crystal, space group, method, result
trigonal HfTeS, P3m1, r²SCAN+rVV10, Drude plasma energy ħΩ_p 0.31 eV; root mean square (RMS) electron velocity on the Fermi surface 2.17 ×10⁵ m/s; plasma frequency along the direction where it is lowest 0.11 eV; maximum plasma energy ħω_p 0.37 eV; resistivity–mean free path product along the best axis 921 ×10⁻¹⁶ Ω m²
monoclinic Al3V4Y2C3, C2/c, r²SCAN, Drude plasma energy ħΩ_p 1.93 eV; root mean square (RMS) electron velocity on the Fermi surface 1.75 ×10⁵ m/s; figure of merit ρ0λ 24.8 ×10⁻¹⁶ Ω m²; plasma frequency along the direction where it is lowest 1.71 eV; maximum plasma energy ħω_p 2.23 eV; resistivity–mean free path product along the best axis 19.4 ×10⁻¹⁶ Ω m²
tetragonal Ta3P, P4_2/n, r²SCAN, Drude plasma energy ħΩ_p 2.22 eV; root mean square (RMS) electron velocity on the Fermi surface 2.45 ×10⁵ m/s; figure of merit ρ0λ 26.5 ×10⁻¹⁶ Ω m²; plasma frequency along the direction where it is lowest 2.17 eV; maximum plasma energy ħω_p 2.32 eV; resistivity–mean free path product along the best axis 26.0 ×10⁻¹⁶ Ω m²
rhombohedral AuAg8Ca3, R3m, r²SCAN, Drude plasma energy ħΩ_p 4.22 eV; root mean square (RMS) electron velocity on the Fermi surface 5.78 ×10⁵ m/s; figure of merit ρ0λ 17.6 ×10⁻¹⁶ Ω m²; plasma frequency along the direction where it is lowest 3.98 eV; maximum plasma energy ħω_p 4.66 eV; resistivity–mean free path product along the best axis 15.7 ×10⁻¹⁶ Ω m²